According to a mean-field microkinetic model on r2SCAN+rVV10//rev-vdW-DF2 (worse than guessing on published processes), atomic layer deposition (thermal) of copper on Cu(111) from Cu(hfac)2 and then SiH(CH3)3 (doses: 10 Pa for 2 s then 100 Pa for 10 s, with 5 s purges, hfac: hexafluoroacetylacetonate) (remark: this model missed its lab check; the precursor already loosens a ligand as it lands; the model has no sink for the precursor's carbon, so any that stays limits growth) has a lowest deposition temperature within the ALD window, scanned from 50 to 400 °C of 50 °C.

According to a mean-field microkinetic model on optB88-vdW//rev-vdW-DF2 (worse than guessing on published processes), Pt(111) surface under thermal ALD of Pt with Pt(CH2CHCH2)2, O3 and H2 supplied in turn (doses: 10 Pa for 2 s then 100 Pa for 10 s then 100 Pa for 10 s, with 5 s purges) (remark: this model missed its lab check; the precursor already loosens a ligand as it lands; the model has no sink for the precursor's carbon, so any that stays limits growth; near this end, growth that counts as self-limited may still rise with the dose) has a lowest deposition temperature within the ALD window, scanned from 50 to 400 °C of 275 °C.

At the level of a mean-field microkinetic model on optB88-vdW//rev-vdW-DF2 (worse than guessing on published processes), Co(acac)2-based thermal ALD of cobalt on cobalt (0001) with HCOOH as the reactant gas (doses: 10 Pa for 2 s then 100 Pa for 10 s, with 5 s purges, acac: acetylacetonate) (remark: this model missed its lab check; the model has no sink for the precursor's carbon, so any that stays limits growth; saturation is unsure, as dense layers rebuild the surface) shows a lowest deposition temperature within the ALD window, scanned from 50 to 400 °C of 300 °C.

At the level of a mean-field microkinetic model on optB88-vdW//rev-vdW-DF2 (worse than guessing on published processes), Ni(111) surface under thermal ALD of Ni with Ni(CH2CHCH2)2, HI and H2 supplied in turn (doses: 10 Pa for 2 s then 100 Pa for 10 s then 100 Pa for 10 s, with 5 s purges) (remark: this model missed its lab check; the model has no sink for the precursor's carbon, so any that stays limits growth) shows a lowest deposition temperature within the ALD window, scanned from 50 to 400 °C of 150 °C.